Computed values

r2SCAN+rVV10 run on Na2PuTe4U (P2/m) finished: Te 5s orbital occupancy per atom = 1.7, occupied Te 5s band centre relative to EF = -11.16 eV, Te 5p orbital occupancy per atom = 4.6, occupied Te 5p band centre relative to EF = -2.76 eV
r2SCAN+rVV10 run on HgSn3SbP (P21/m) finished: Sb 5s orbital occupancy per atom = 1.7, occupied Sb 5s band centre relative to EF = -9.16 eV, Sb 5p orbital occupancy per atom = 3.3, occupied Sb 5p band centre relative to EF = -2.90 eV, P 3p orbital occupancy per atom = 3.7, occupied P 3p band centre relative to EF = -3.54 eV
r²SCAN run on Ga2IrPt (P4/mmm) finished: Ga 4p orbital occupancy per atom = 2.2, occupied Ga 4p band centre relative to EF = -5.35 eV
r²SCAN run on Ba2Ga4Pd3Sn (P-4m2) finished: Ga 4p orbital occupancy per atom = 2.2, occupied Ga 4p band centre relative to EF = -2.70 eV, Sn 5s orbital occupancy per atom = 1.3, occupied Sn 5s band centre relative to EF = -7.62 eV, Sn 5p orbital occupancy per atom = 2.8, occupied Sn 5p band centre relative to EF = -3.31 eV
r²SCAN run on Cu6PdZn2 (C2/m) finished: Pd 4d orbital occupancy per atom = 9.6, occupied Pd 4d band centre relative to EF = -3.34 eV, Cu 3d orbital occupancy per atom = 9.8, occupied Cu 3d band centre relative to EF = -3.07 eV, Zn 3d orbital occupancy per atom = 10, occupied Zn 3d band centre relative to EF = -7.63 eV
r²SCAN run on Ca3CrN4 (Pnma) finished: Cr 3d orbital occupancy per atom = 4.2, band center ε_3d − E_VBM of occupied Cr states = -3.47 eV, N 2p orbital occupancy per atom = 4.4, band center ε_2p − E_VBM of occupied N states = -2.17 eV
r²SCAN run on InN2PTi4 (P-6m2) finished: P 3p orbital occupancy per atom = 3.7, occupied P 3p band centre relative to EF = -3.90 eV, N 2p orbital occupancy per atom = 4.1, occupied N 2p band centre relative to EF = -5.58 eV
r2SCAN+rVV10 run on C8H7NO4 (P21/c) finished: C 2p orbital occupancy per atom = 2.7, band center ε_2p − E_VBM of occupied C states = -4.05 eV, H 1s orbital occupancy per atom = 0.7, band center ε_1s − E_VBM of occupied H states = -4.65 eV, O 2p orbital occupancy per atom = 4.4, band center ε_2p − E_VBM of occupied O states = -2.78 eV
r2SCAN+rVV10 run on C16H15N3OS (P-1) finished: N 2p orbital occupancy per atom = 3.3, band center ε_2p − E_VBM of occupied N states = -5.91 eV, S 3p orbital occupancy per atom = 4.4, band center ε_3p − E_VBM of occupied S states = -1.36 eV
r²SCAN run on HfIrRhZn (F-43m) finished: Zn 3d orbital occupancy per atom = 10, occupied Zn 3d band centre relative to EF = -7.41 eV
r2SCAN+rVV10 run on Ba2CdTe3 (Pnma) finished: Ba 5p orbital occupancy per atom = 6.0, band center ε_5p − E_VBM of occupied Ba states = -13.00 eV, Cd 4d orbital occupancy per atom = 10, band center ε_4d − E_VBM of occupied Cd states = -8.37 eV, Te 5s orbital occupancy per atom = 1.9, band center ε_5s − E_VBM of occupied Te states = -10.09 eV
r²SCAN run on AsLa3O7 (C2/m) finished: La 5d orbital occupancy per atom = 1.1, band center ε_5d − E_VBM of occupied La states = -1.68 eV, La 4f orbital occupancy per atom = 0.2, band center ε_4f − E_VBM of occupied La states = -0.91 eV, As 4s orbital occupancy per atom = 0.5, band center ε_4s − E_VBM of occupied As states = -8.01 eV